Simulation summary

Formula, Symmetry, Theory, Result
reidite (ZrSiO4), I41/a, r²SCAN with spin–orbit coupling, valence-band spin-splitting energy 0.00 meV; α (VB spin splitting) 0.00 eV Å; conduction band spin-splitting energy 0.00 meV; linear spin-splitting coefficient of the conduction band 0.00 eV Å
PtAuTe4, "C2/m, no. 12", r²SCAN+rVV10, number of 5d electrons per platinum atom in filled states 8.8; occupied Pt 5d band center relative to the Fermi level -4.19 eV; number of 5d electrons per gold atom in filled states 9.5; occupied Au 5d band center relative to the Fermi level -5.03 eV; number of 5s electrons per tellurium atom in filled states 1.9; occupied Te 5s band center relative to the Fermi level -11.84 eV
BaBe2(BO3)2, Fddd, r2SCAN, elastic modulus c11 101 GPa; elastic modulus c12 36.9 GPa; elastic modulus c13 90.0 GPa; elastic modulus c22 198 GPa; elastic modulus c23 55.2 GPa; elastic modulus c33 300 GPa
Ag2BiO3, Pnn2, r2SCAN, G-modulus 13.0 GPa; Young's modulus E 37.4 GPa; transverse contraction ratio 0.44; crystal density 8.60 g/cm^3; bulk modulus B 105 GPa; universal anisotropy factor A_U 5.7
Y5MgAu4, "P4/mmm, no. 123", r2SCAN, computed bandgap 0.0 eV
C8H8I2, "P21/c, no. 14", r²SCAN+rVV10, electron band mass 0.68 m_e
FeNiGaAl, "Pmmm, no. 47", r2SCAN, spectral extent of optical hyperbolicity 0.00 eV; mean interband ε″ (800–2500 nm) 48
TiH2Te2, "C2/m, no. 12", r²SCAN+rVV10, "abs. cross section per particle volume (small sphere in water, 400–700 nm) 12 μm²/μm³; abs. cross section per particle volume (small sphere in water, 700–1350 nm) 11 μm²/μm³"
DyRuAsO, "P4/nmm, no. 129", r2SCAN, Dy 5d partial density of states at the Fermi level per eV per Dy atom 0.058; Ru 4d partial density of states at the Fermi level per eV per Ru atom 0.71; As 4s partial density of states at the Fermi level per eV per As atom 0.001; As 4p partial density of states at the Fermi level per eV per As atom 0.11; O 2p partial density of states at the Fermi level per eV per O atom 0.013
Sc5SnTe5, "C2/m, no. 12", r²SCAN+rVV10, number of 3d electrons per scandium atom in filled states 1.8; occupied Sc 3d band center relative to the Fermi level -2.82 eV; number of 5s electrons per tin atom in filled states 1.5; occupied Sn 5s band center relative to the Fermi level -7.75 eV; number of 5p electrons per tin atom in filled states 3.4; occupied Sn 5p band center relative to the Fermi level -2.08 eV
Ba6Ag2Al, "Immm, no. 71", r2SCAN, number of electrons outside the atoms per formula unit 0.30
Sr2RhZnN, "P4/mmm, no. 123", r2SCAN, G-modulus 36.5 GPa; Young's modulus E 92.8 GPa; transverse contraction ratio 0.27; crystal density 5.39 g/cm^3; bulk modulus B 60.7 GPa; universal anisotropy factor A_U 2.2